Computed values

Within PBEsol+D3(BJ), PbSi₂CGe₂ [P3m1, No. 156] (+3% biaxial strain in the (11-20) plane, other dimensions held) is found to have an average DOS within approximately ±0.2 eV of the Fermi level of 0.085 states/eV per atom, a strain energy E_s of 21.58 meV atom⁻¹ and a mean in-plane stress (negative in compression) of 5.335 GPa.